{"formula": "Si vacancy with 2 N in place of 2 C beside it near the interface of SiO2 on the polar faces of 4H-SiC", "case": "distance from interface 1 3.2 Å, within 4H-SiC, (0001) Si-face in contact with SiO2", "xc": "TASK", "remark": "one site in one model; a broken-symmetry spin state; the same calculation in HSE06 missed its lab check", "ε(0/-1) − E_VBM, 4H-SiC [eV]": 1.01}